DFT results

We ran rev-vdW-DF2 on CH2OH(ads) on Rh(111) with an initial acetylacetonate coverage of 1.3 per nm² (1.57 nm² cell, acac: acetylacetonate) and found that its nearest surface Rh distance from adsorbate C is 2.07 Å, its nearest surface Rh distance from adsorbate O is 2.21 Å, its intramolecular C–H bond length of the adsorbed species is 1.10 Å, its intramolecular C–O bond length of the adsorbed species is 1.46 Å and its intramolecular O–H bond length of the adsorbed species is 0.98 Å.